| compound | system | method | remark | common logarithm of the zero-point-corrected back-reaction rate in s⁻¹ at 125 °C | common logarithm of the zero-point-corrected back-reaction rate in s⁻¹ at 400 °C |
|---|---|---|---|---|---|
| near-interface regular oxygen atom, a-SiO2 on a-InGaZnO4, model no. 2 | 2.1 Å into the amorphous InGaZnO4 from interface 2, total charge +1, reaction: O-H → H on another O, sought towards the channel's middle | HSE06 + transition-state theory with a kT/h prefactor | one path at one site in one model; an end point may not be fully relaxed; not checked against measurements | -7.2 | 1.2 |
| Si dangling bond with mixed back-bonding (two O, one Si) near SiO2-covered Si(001), model 2 | 0.9 Å into the amorphous SiO2 from interface 1, total charge 0, reaction: Si-H + HF → Si-F + H2 | r2SCAN + transition-state theory with a kT/h prefactor | one path at one site in one model; not checked against measurements | -21.0 | -6.9 |
| Si dangling bond (two Si and one O back bonds) near the interface of HfO2 on Si(001) with a SiO2 interlayer | 0.5 Å into the Si from interface 4, the lower (001) face of Si against SiO2, total charge 0, reaction: Si-H + NH3 → Si-NH2 + H2 | HSE06 + transition-state theory with a kT/h prefactor | one path at one site in one model; the products have a lower arrangement; not checked against measurements | 0.3 | 5.7 |
| near-interface Si dangling-bond defect backed by one N and two C at nitrided SiO2 on 4H-SiC(11-20) | 0.6 Å into the 4H-SiC from interface 1, total charge 0, reaction: Si-H → bare Si + H on a nearby anion | r2SCAN + transition-state theory with a kT/h prefactor | one path at one site in one model; the products have a lower arrangement; the same calculation in HSE06 missed its lab check | 6.6 | 9.4 |
| an N dangling bond (backed by two Si) near the interface of nitrided SiO2 on Si0.75Ge0.25(110) strained to Si | 0.3 Å into the amorphous SiO2 from interface 2, total charge 0, reaction: N• + H2 → N-H + H | r2SCAN+rVV10 + transition-state theory with a kT/h prefactor | one path at one site in one model; the released atom ends up bonded, not free; not checked against measurements | -2.8 | 3.8 |
| N dangling bond (backed by three Ga) near the interface of Si3N4 on the polar faces of GaN | 0.8 Å into the GaN from interface 2, the N face, (000-1), of GaN against Si3N4, total charge 0, reaction: N-H + H′2 → N-H′ + HH′ | r2SCAN+rVV10 + transition-state theory with a kT/h prefactor | one path at one site in one model; an end point may not be fully relaxed; more than one step, with one saddle converged; not checked against measurements | 5.0 | 8.4 |
| V_O defect in the interface region of a-HfO2 on a-In2O3 | 2.0 Å into the amorphous HfO2 from interface 1, total charge 0, reaction: the O vacancy + H2 → 2 H on its cations | r2SCAN+rVV10 + transition-state theory with a kT/h prefactor | one path at one site in one model; the H2 is bound to the site; a lower spin state wasn't relaxed; not checked against measurements | -0.4 | 5.2 |
| normal O site near the interface of an amorphous Al2O3 film on amorphous In3GaZn2O8 | 2.3 Å into the amorphous In3GaZn2O8 from interface 1, total charge +1, reaction: O-H → H on another O, sought towards the channel's middle | r2SCAN + transition-state theory with a kT/h prefactor | one path at one site in one model; not checked against measurements | 1.0 | 6.1 |
| normal O site near the interface of an amorphous HfO2 film on amorphous InGa3Zn2O8 | 0.9 Å into the amorphous HfO2 from interface 2, total charge +1, reaction: O-H → H on another O, sought towards the channel's middle | HISS + transition-state theory with a kT/h prefactor | one path at one site in one model; not checked against measurements | 4.8 | 8.3 |
| normal O site near the interface of an amorphous HfO2 film on amorphous In3GaZn2O8 | 0.5 Å into the amorphous In3GaZn2O8 from interface 1, total charge +1, reaction: O-H → H on another O, sought towards the channel's middle | HSE06 + transition-state theory with a kT/h prefactor | one path at one site in one model; not checked against measurements | 6.2 | 9.1 |